Within PBEsol, Si: silicon with 1 B, 1 O and 1 H added, and 2 Si removed, structure 7efd51 is found to have an energy referenced to the starting point of -0.40 eV. Within PBEsol, HfO2: polar orthorhombic HfO2 with 2 Si and 2 H added, and 2 Hf removed, structure 1960ed is found to have an energy referenced to the starting point of -2.23 eV.